{"formula": "In4Ga2P3As3", "sg": "Cm", "case": "+1% uniaxial strain along [001]", "xc": "r²SCAN", "longest distance from P to its first shell of neighbours [Å]": 2.589, "mean transverse strain [%]": -0.335}
{"formula": "EuScMn4P4", "sg": "P2/m, #10", "case": "+0.8% uniaxial strain along [010]", "xc": "PBEsol", "longest distance from P to its first shell of neighbours [Å]": 2.298, "mean transverse strain [%]": -0.276}
{"formula": "TaNbAsP", "sg": "Imm2", "case": "-1.5% uniaxial strain along [100]", "xc": "PBEsol", "longest distance from P to its first shell of neighbours [Å]": 2.540, "mean transverse strain [%]": 0.492}
{"formula": "murashkoite (FeP)", "case": "-1.5% biaxial strain in the (001) plane", "xc": "PBE", "longest distance from P to its first shell of neighbours [Å]": 2.568, "strain normal to the (001) plane [%]": 0.990}
{"formula": "B6N5P", "sg": "Cm, #8", "case": "+1% biaxial strain in the (010) plane", "xc": "r²SCAN", "longest distance from P to its first shell of neighbours [Å]": 1.862, "strain normal to the (010) plane [%]": -0.236}
{"formula": "Ga2AlPAs2", "sg": "Imm2, #44", "xc": "PBE", "longest distance from P to its first shell of neighbours [Å]": 2.404}
{"formula": "Ga6PAs2Sb3", "sg": "Pm, #6", "case": "+1% uniaxial strain along [010]", "xc": "PBEsol", "longest distance from P to its first shell of neighbours [Å]": 2.477}
{"formula": "MnPS3", "sg": "C2/m, #12", "case": "-1.6% biaxial strain in the (001) plane", "xc": "rev-vdW-DF2", "longest distance from P to its first shell of neighbours [Å]": 2.218, "strain normal to the (001) plane [%]": 0.662}
{"formula": "NiPS3", "sg": "C2/m, #12", "case": "+3% biaxial strain in the (001) plane", "xc": "PBE+D3(BJ)", "longest distance from P to its first shell of neighbours [Å]": 2.167, "strain normal to the (001) plane [%]": -1.247}
{"formula": "In2TeP", "sg": "Imma, #74", "case": "at 6 GPa", "xc": "r2SCAN+D3(BJ)", "longest distance from P to its first shell of neighbours [Å]": 2.660, "change in volume [%]": -12.66}
{"formula": "Nb4AsP3", "sg": "Cm", "case": "+1% biaxial strain in the (001) plane", "xc": "LDA", "longest distance from P to its first shell of neighbours [Å]": 2.542, "strain normal to the (001) plane [%]": -0.859}
{"formula": "Al7GaN4P4", "sg": "Pm", "case": "at 6 GPa", "xc": "PBEsol", "longest distance from P to its first shell of neighbours [Å]": 2.413, "change in volume [%]": -4.588}
{"formula": "KH2PO3S", "sg": "Cm", "case": "+0.5% biaxial strain in the (010) plane", "xc": "PBEsol", "longest distance from P to its first shell of neighbours [Å]": 1.582, "strain normal to the (010) plane [%]": -0.281}
{"formula": "Cd4P6ICl", "sg": "C2, #5", "case": "+0.8% biaxial strain in the (010) plane", "xc": "r²SCAN", "longest distance from P to its first shell of neighbours [Å]": 2.201, "strain normal to the (010) plane [%]": -0.662}
{"formula": "TaNbP2", "sg": "Imm2, #44", "case": "-2% biaxial strain in the (010) plane", "xc": "PBEsol", "longest distance from P to its first shell of neighbours [Å]": 2.511, "strain normal to the (010) plane [%]": 1.867}
{"formula": "AlGa5P6", "sg": "Cm, #8", "case": "+2% biaxial strain in the (100) plane", "xc": "PBE", "longest distance from P to its first shell of neighbours [Å]": 2.419, "strain normal to the (100) plane [%]": -0.818}